First-principles data

orthorhombic Cs2SiAs2 (space group Ibam, No. 72) by r²SCAN => elastic shear modulus 7 GPa, E-modulus 20 GPa
monoclinic K2VO(SeO4)2 (space group Cc, No. 9) by r²SCAN => max. atomic moment 0.67 μB, saturation magnetization 0.00 T, min(E_non-FM) − E_FM -1 meV per magnetic atom
Co3Rh4ZnAl4 (space group P4/mmm) by r²SCAN (remark: the magnetic order is undecided) => max. atomic moment 2.21 μB, saturation magnetization 0.00 T, modulus of the electron spin polarization P(E_F) 0.00 %, min(E_non-FM) − E_FM -1 meV per magnetic atom
monoclinic Ca5Si6O17·6H2O (space group Cm, No. 8) by r2SCAN+rVV10 => magnetization M 0.00 μB/atom